DFT results

BeO4Zn3 (space group Pmn21), native Be interstitial, growth conditions giving the lowest defect formation energy by r2SCAN with HSE06 band edges (remark: further charges may be stable) => formation energy at the VBM for charge state +1 0.96 eV
CdO2Zn (space group Pna21), Al substitutional on Zn, growth conditions giving the lowest defect formation energy by r2SCAN with HSE06 band edges (remark: further charges may be stable; Its formation energy is below zero at every Fermi level, so either the crystal takes up this defect in bulk, or a competing phase that would limit it isn't listed) => formation energy at the VBM for charge state 0 -0.48 eV